Within DFT-PBE, a thin film exposing the (111) face of cobalt (about 14 Å thick, with Rh for the outermost Co) is found to have a net spin moment of 1.32 μ_B/atom.
A N substitutional on O (site 4 of 6) in ordered Mg₀.₅Zn₀.₅O [P3m1, No. 156] (16.7% N) was studied in rSCAN (remark: doubtful), where its calculated maximum bandgap in the neighbourhood of the Fermi energy equals 1.167 eV. Experiment gives Mg0.5Zn0.5O (alloy) a band gap of 4.5 eV (film, metastable solid solution).
Within r²SCAN+D3(BJ)-ATM, NbTaY₂O₈ [P1, No. 1] is found to have a mean atomic volume of 11.8 A^3/atom.
Within rev-vdW-DF2, the neutral Br vacancy (site 1 of 2) in lead dibromide [P6₃mc, No. 186] (24-atom cell, Br-rich) is found to have a defect formation enthalpy ΔH_f of 2.94 eV.
Cl substituting for Te (site 1 of 6) in W3MoS2Te6 [Pm] (16.7% Cl) was studied in rev-vdW-DF2, where its density of states within about 0.4 eV of the Fermi energy equals 0.284 states/eV per atom.
Within DFT-PBEsol, a N substitutional on O (site 1 of 7) in Zn₄Mg₃O₇ [Cm, No. 8] (14.3% N) is found to have a length of lattice vector a of 14.24 Å, a unit-cell edge length b of 3.185 Å, a lattice parameter c of 7.976 Å, a mean distance between the dopant and its 4 nearest neighbours of 1.995 Å and a relative variation of the volume per atom of 0.656 %.
Ta2WC3 [P21/m] was studied in DFT-PBEsol, where its length of lattice vector a equals 4.402 Å, its unit-cell edge length b equals 4.401 Å and its lattice parameter c equals 6.981 Å.
Cd₂YSi₂ [P-3m1, No. 164] was studied in DFT-PBE, where its density of states within about 0.4 eV of the Fermi energy equals 0.354 states/eV per atom.